Calculated properties

rhombohedral hafnium(IV) silicate (R$\bar{3}$m)
functional: DFT (LDA)
mean electron effective mass: 0.65 m_e

Na6Cl5I (Cmmm), +0.5% biaxial strain in the (001) plane
functional: DFT-PBEsol
mean electron effective mass: 0.36 m_e

Mo2SeS3, sheet, +0.8% biaxial strain in its plane
functional: PW91
mean electron effective mass: 0.46 m_e

monoclinic chromous fluoride (P2$_{1}$/c), +2.25% [100] uniaxial strain
functional: DFT-PBE
mean electron effective mass: 2.58 m_e

orthorhombic zirconium disulphide (Pca2$_{1}$), +0.75% [100] uniaxial strain
functional: GFN1-xTB (tight binding)
remark: doubtful
mean electron effective mass: 2.78 m_e

ScTaO4 (Cmmm), on the lattice of AlTaO4
functional: DFT-PBEsol
remark: doubtful
mean electron effective mass: 0.68 m_e

α-NaAlO2 (R-3m)
functional: GLLB-SC
mean electron effective mass: 0.45 m_e

YSc2Al2N5 (Cm)
functional: DFT-PBE
mean electron effective mass: 0.33 m_e

monoclinic YScNb$_{2}$O$_{8}$ (P2)
functional: rev-vdW-DF2
mean electron effective mass: 2.15 m_e

Al2GaInN4 (Pm, no. 6), ε_biax = +2% in the (001) plane
functional: GLLB-SC
mean electron effective mass: 0.22 m_e

SnGeSi2O8 (Cmm2), +1.6% biaxial strain in the (100) plane
functional: PBEsol+D3
mean electron effective mass: 0.28 m_e

Pb2TiZrO6 (P4/mmm)
functional: DFT (LDA)
remark: doubtful
mean electron effective mass: 0.71 m_e

trigonal MgZn$_{5}$O$_{6}$ (P3m1), (0001)-plane biaxial strain: +2%
functional: DFT-PBE
mean electron effective mass: 0.17 m_e

rhombohedral SbScSe$_{2}$Te (R3m)
functional: PBE+D3(BJ)
mean electron effective mass: 0.54 m_e

orthorhombic barium copper tin selenide (Ama2), -3% biaxial strain parallel to (001), zero out-of-plane strain
functional: DFT-PBE
mean electron effective mass: 0.13 m_e

trigonal ScInAlN$_{3}$ (P3m1), sheared by +1.8% between the [1$\bar{1}$00] and [0001] axes
functional: DFT-PBE
mean electron effective mass: 0.48 m_e

monoclinic SnSiO$_{4}$ (P2$_{1}$)
functional: DFT-r2SCAN
mean electron effective mass: 0.57 m_e

orthorhombic HfGeSi$_{2}$O$_{8}$ (Imm2)
functional: GLLB-SC
mean electron effective mass: 0.42 m_e

trigonal Sc$_{3}$In$_{2}$AlN$_{6}$ (P3m1)
functional: AM05
mean electron effective mass: 0.26 m_e

HfNiSi (F-43m), +3% biaxial strain in the (001) plane, other dimensions held
functional: DFT (LDA)
remark: doubtful
mean electron effective mass: 0.73 m_e

vacancy-ordered double perovskite K2PtBr6 (Fm-3m), at 2 GPa
functional: DFT-PBE
mean electron effective mass: 0.40 m_e

In2Ge2O7 (Fd-3m), +3.6% biaxial strain in the (001) plane
functional: DFT-r2SCAN
mean electron effective mass: 0.19 m_e

triclinic SnGeS$_{2}$ (P1)
functional: DFT-PBEsol
remark: doubtful
mean electron effective mass: 0.32 m_e

monoclinic SiGe$_{5}$N$_{8}$ (Pm), (001)-plane biaxial strain: +1.5%
functional: LAK
mean electron effective mass: 0.29 m_e